r2SCAN+rVV10 run on trigonal HfS₂(0001) with a cubic ZrO₂(111) overlayer finished: interfacial work of separation = 0.43 J/m^2, minimum atom–atom distance between film and substrate = 3.28 Å, interfacial dipole = 0.59 eV
r2SCAN+rVV10 run on zinc-blende AlSb(110) with a B2 HoMg(110) overlayer finished: minimum atom–atom distance between film and substrate = 2.79 Å, interfacial dipole = -0.54 eV
r2SCAN+rVV10 with HSE06 band edges run on 2D heterostructure HfS₂/MoO₃ (remark: unreliable, as it has next to no gap) finished: CBM of HfS₂ relative to MoO₃ = 1.454 eV
r2SCAN+rVV10 run on As(0001)/single-layer MoSSe (Se side down) contact finished: rigid work of separation = 0.270 J/m^2, equilibrium interlayer distance deq = 3.471 Å, work function Φ of the contact = 4.358 eV, vacuum level shift on adding the 2D layer = 0.699 eV
r2SCAN+rVV10 run on rock-salt NaH(100) with an orthorhombic SrBi₂Ta₂O₉(100) overlayer finished: interfacial work of separation = 0.85 J/m^2, minimum atom–atom distance between film and substrate = 1.94 Å, interfacial dipole = 1.62 eV
DFT-r2SCAN run on a-Al₂O₃ covered by In₃Be (remark: a learned potential made the glass; this method failed a lab check: effective work function on HfO₂) finished: Φm,eff = 3.793 eV
r2SCAN+rVV10 run on hexagonal MoS₂(0001) with a cubic NiAl(110) overlayer finished: minimum atom–atom distance between film and substrate = 2.23 Å, interfacial dipole = -0.08 eV
DFT-r2SCAN run on a-ZrO₂ covered by Ti₃W (remark: a learned potential made the glass; this method failed a lab check: effective work function on HfO₂) finished: Φm,eff = 3.778 eV
r2SCAN+rVV10 run on rhombohedral GaBO₃(101̄1) with a rutile RuO₂(100) overlayer (remark: this method failed a lab check: work of separation) finished: interfacial work of separation = 1.08 J/m^2
HSE06+SOC run on interface of InGaP (In content 43.75%) with Al₀.₇₅Ga₀.₂₅P₀.₈₁₂₅Sb₀.₁₈₇₅ on a (001) GaAs substrate finished: CBM of Al₀.₇₅Ga₀.₂₅P₀.₈₁₂₅Sb₀.₁₈₇₅ relative to In₀.₄₃₇₅Ga₀.₅₆₂₅P = -0.274 eV, VBM of In₀.₄₃₇₅Ga₀.₅₆₂₅P relative to Al₀.₇₅Ga₀.₂₅P₀.₈₁₂₅Sb₀.₁₈₇₅ = -0.146 eV, calculated band gap of In₀.₄₃₇₅Ga₀.₅₆₂₅P = 1.955 eV, calculated band gap of Al₀.₇₅Ga₀.₂₅P₀.₈₁₂₅Sb₀.₁₈₇₅ = 1.535 eV
r2SCAN+rVV10 with HSE06 band edges run on 2D heterostructure WSeTe/PtSTe finished: CBM of WSeTe relative to PtSTe = 0.498 eV
DFT-r2SCAN run on YIn/CdTe(001) stack finished: areal energy density of the interface = -0.59 J/m^2
r2SCAN+rVV10 run on 2D heterostructure SnSb₂Te₄/Sb₂Te₂Se finished: binding energy between the layers = 15.64 meV/Å², van der Waals gap = 3.559 Å, interfacial dipole = -0.099 eV
r2SCAN+rVV10 run on Co(0001) in contact with YVO₄(110) finished: interlayer distance at the interface = 1.57 Å
r2SCAN+rVV10 with HSE06 band edges run on Pd(001) in contact with AlN(112̄0) finished: n-type barrier height = 3.39 eV
a dielectric-dependent hybrid+SOC run on interface of β-AlGaO₃ with β-Al₁.₂₅In₀.₂₅Ga₀.₅O₃ on a (001) β-AlGaO₃ substrate (remark: this method failed a lab check: barrier for holes) finished: VBM of β-AlGaO₃ relative to β-Al₁.₂₅In₀.₂₅Ga₀.₅O₃ = 0.024 eV